DFT results

At the SCAN level, Y4C2SeS [#160] ((1,1) superlattice) shows a CBM effective mass of 0.29 m0.
Measurements on SnO2 (P42/mnm) find an electron mass of 0.3 m_e (density-of-states). At the DFT (PBEsol) level, tetragonal rutile tin dioxide shows a CBM effective mass of 0.18 m0.
According to r2SCAN meta-GGA, chalcopyrite CuGaTe2 [I-42d] has a CBM effective mass of 0.07 m0.
At the revTPSS level, LaBrClI [#6] ((1,1) superlattice) (remark: doubtful) shows a CBM effective mass of 3.25 m0.
At the DFT (PBEsol) level, BaSrSe4Te2 [#81] ((1,1) superlattice) (remark: doubtful) shows a CBM effective mass of 0.29 m0.
At the mBJ+SOC level, KNaTe (potassium sodium telluride) [#129] shows a CBM effective mass of 0.33 m0.
At the SG4 level, La2AgAuO4 (lanthanum silver gold oxide) [#2] ((1,1) superlattice) shows a CBM effective mass of 0.57 m0.
According to r2SCAN meta-GGA, HfZrO4 [P21] (4 + 4 superlattice) has a CBM effective mass of 1.31 m0.
At the rev-vdW-DF2 level, GeSeS [#7] ((1,1) superlattice) shows a CBM effective mass of 0.54 m0.
According to DFT (PBEsol), Ba2MoWO8 (barium molybdenum tungsten oxide) [#13] ((2,2) superlattice) has a CBM effective mass of 2.13 m0.
According to r2SCAN meta-GGA, Cs2BiSbTe4 [#6] ((2,2) superlattice) has a CBM effective mass of 0.17 m0.
At the r2SCAN meta-GGA level, InAlSe3 (indium aluminum selenide) [#160] shows a CBM effective mass of 0.17 m0.
At the MS2 level, SrY2S4 [P2/m] shows a CBM effective mass of 0.48 m0.
At the HLE17 level, AgScS2 (silver scandium sulfide) [#122] shows a CBM effective mass of 1.60 m0.
At the r2SCAN meta-GGA level, CsKAu2Cl8 [P-1] (2 + 2 superlattice) (remark: doubtful) shows a CBM effective mass of 5.27 m0.
At the GLLB-SC level, MgZnSe2 (magnesium zinc selenide) [#113] ((2,2) superlattice) shows a CBM effective mass of 0.21 m0.
At the MS-PBEl level, CsRbAg2Cd2Se4 [#115] ((1,1) superlattice) shows a CBM effective mass of 0.20 m0.
According to vdW-DF-C09, LuHBr2 [#194] (remark: doubtful) has a CBM effective mass of 0.78 m0.
At the DFT (PBEsol) level, LaGaSe2 (lanthanum gallium selenide) [#31] shows a CBM effective mass of 0.51 m0.
According to DFT (PBEsol), Zn2SeS [P-4m2] (2 + 2 superlattice) has a CBM effective mass of 0.13 m0.
According to DFT-LDA, beta-CuCNS [#160] has a CBM effective mass of 0.49 m0.
At the DFT (PBEsol) level, Ba3STeSe [P2/m] (1 + 1 superlattice) (remark: doubtful) shows a CBM effective mass of 0.37 m0.
At the DFT (PBEsol) level, Ba2SrMgSe4 (barium strontium magnesium selenide) [#10] shows a CBM effective mass of 0.40 m0.
According to r2SCAN meta-GGA, perovskite-type RbNbO3 [Amm2] has a CBM effective mass of 0.63 m0.